Calculated properties

## CrNb3C2N2 (P-6m2)
LDA results
remark: not the ground state; doubtful: it includes the strain energy of another functional's geometry
enthalpy of formation: -0.72 eV atom⁻¹

## TaNbSe₅ (No. 6)
GGA-PBEsol results
remark: doubtful: it includes the strain energy of another functional's geometry
enthalpy of formation: -0.36 eV atom⁻¹

## Ag2ClBr (P4/mmm)
PET-OMAD-S (machine-learned potential) results
enthalpy of formation: -0.23 eV atom⁻¹

## Hf₂ZrSiO₈ (No. 21)
LAK results
remark: doubtful: it includes the strain energy of another functional's geometry
enthalpy of formation: -3.51 eV atom⁻¹

## ErNbC₂ (No. 166)
GGA-PBEsol results
enthalpy of formation: -0.47 eV atom⁻¹

## K₃PCl₆ (No. 225)
GGA-PBEsol results
enthalpy of formation: -1.38 eV atom⁻¹

## InBN₂ (No. 187)
SevenNet-0 (machine-learned potential) results
remark: doubtful: it includes the strain energy of another functional's geometry
enthalpy of formation: 0.94 eV atom⁻¹

## orthorhombic IrSi
GGA-PBEsol results
enthalpy of formation: -0.73 eV atom⁻¹
lab value: formation enthalpy -134 kJ/mol (298 K)

## tetradymite-type Bi₂SeTe₂
PET-OMat-S (machine-learned potential) results
remark: doubtful: it includes the strain energy of another functional's geometry
enthalpy of formation: -0.29 eV atom⁻¹
lab value: formation enthalpy -112 kJ/mol, or -0.232 eV/atom

## Mg2Lu (P63/mmc)
MACE-MPA-0 (machine-learned potential) results
enthalpy of formation: 0.03 eV atom⁻¹

## Sr₂HfZrO₆ (No. 123)
GGA-PBEsol results
enthalpy of formation: -3.36 eV atom⁻¹

## LaYPt₄Sn₄ (No. 99)
GGA-PBE results
enthalpy of formation: -0.72 eV atom⁻¹